DFT results

Task: estimate the rev-vdW-DF2 result for CHOH adsorbed on Ir(111) precovered with 1.9 (Cp) per nm² (1.61 nm² cell) (remark: the layer has a lower arrangement that the search missed).
Answer: minimum adsorbate–surface C–Ir distance 1.90 Å, C-H bond length of the adsorbed species 1.10 Å, C-O bond length of the adsorbed species 1.32 Å and O-H bond length of the adsorbed species 1.00 Å